First-principles data

With LDA, we obtain for the (100) face of tetragonal CaZn2Al2 (space group I4/mmm) (8.2-Å-thick slab) a work function of 4.1 eV.

Calculations on the (111) surface of Fe3Ge (space group Pm-3m) (8.3 Å film) with LDA yield a work function of 5.0 eV.

With HISS, we obtain for the (111) surface of Ti3Ga (space group Pm-3m) (9.2 Å film) a work function of 4.3 eV.

Calculations on the (11-20) face of rhombohedral RbAu3Si (space group R3m) (17.0-Å-thick slab) with LDA yield a work function of 3.6 eV.

Calculations on the (100) face of tetragonal CaZn2GaSi (space group I-4m2) (4.0-Å-thick slab) with PBEsol yield a work function of 4.3 eV.

With vdW-DF-C09, we obtain for a (010)-cut slab of Sc2PtPdGa4 (approximately 8 Å thick, indexed in the ordered unit cell, with Sn on the outermost Ga sites) a work function of 3.9 eV.

With PBEsol, we obtain for the (11-20) face of rhombohedral CaMgAu2 (space group R-3m) (11.6-Å-thick slab) a work function of 3.5 eV.

Calculations on the (010) face of monoclinic Ba6PtAs2 (space group C2/m) (6.9-Å-thick slab) with PBEsol yield a work function of 2.3 eV.

Calculations on the (110) face of orthorhombic CaRhZn (space group Pnma) (11.1-Å-thick slab) with r²SCAN yield a work function of 3.3 eV.

Calculations on a (010)-cut slab of Y7Pd2S2 (thickness ≈ 15 Å, indices referred to the ordered cell) with HSE06 yield a work function of 3.7 eV.

With BEEF-vdW, we obtain for a (010) film of W2Ga2Al7 (about 12 Å thick (on the ordered crystal's own axes), with Cd for the outermost Ga) a work function of 3.8 eV.

Calculations on the (010) face of orthorhombic CrRh2 (space group Cmcm) (6.8-Å-thick slab) with r²SCAN+rVV10 yield a work function of 5.1 eV.

Calculations on the (010) face of orthorhombic TiPtGe2 (space group Pmc2_1) (12.9-Å-thick slab) with r²SCAN yield a work function of 4.8 eV.

Calculations on the (11-20) face of rhombohedral Ti3VCN3 (space group R3m) (7.4-Å-thick slab) with r²SCAN yield a work function of 3.3 eV.

With LDA, we obtain for the (100) surface of In3BiTe4 (space group I4/mmm) (12.5 Å film) a work function of 4.6 eV.

Calculations on the (001) face of cubic LaO (space group I-43m) (11.1-Å-thick slab) with HSEsol yield a work function of 2.4 eV.

With rev-vdW-DF2, we obtain for the (001) surface of WRu2 (space group I41/amd) (17.6 Å film) a work function of 5.1 eV.

With HSE06, we obtain for the (11-20) face of trigonal MnRh3Ga2 (space group P-3m1) (4.2-Å-thick slab) (remark: doubtful) a work function of 4.6 eV.

With PBEsol, we obtain for the (11-20) face of rhombohedral BaSrPdGa (space group R3m) (4.4-Å-thick slab) a work function of 2.7 eV.

Calculations on the (010) face of orthorhombic La2NiSn4 (space group Amm2) (11.3-Å-thick slab) with r²SCAN yield a work function of 3.7 eV.

Calculations on a two-dimensional crystal of monoclinic Hf3SnSe6Te2 (space group Cm) (N = 2 layers) with HSE06+D3(BJ) (remark: doubtful) yield a work function of 5.6 eV.

Calculations on the (100) face of orthorhombic ZrNb2C2 (space group Immm) (4.8-Å-thick slab) with HSE06 yield a work function of 3.4 eV.

With r²SCAN, we obtain for the (110) face of orthorhombic Fe5Pt2PdNi2 (space group Pmmm) (8.5-Å-thick slab) a work function of 4.9 eV.

With r²SCAN+SOC, we obtain for the (11-20) face of hexagonal LaAg2Sn (space group P6_3/mmc) (11.9-Å-thick slab) a work function of 3.7 eV.